DFT results

r2SCAN predicts that a Ga atom (bonded to 5 O at 1.85 to 2.15 Å) in low-density amorphous InGaZnO$_{4}$ (5.24 g/cm³) (defect-free, quenched sample 2) (remark: such values missed their lab check; a learned potential made the glass) has a gallium-71 quadrupolar coupling C_Q of -17.3 MHz and an EFG asymmetry parameter η of 0.39.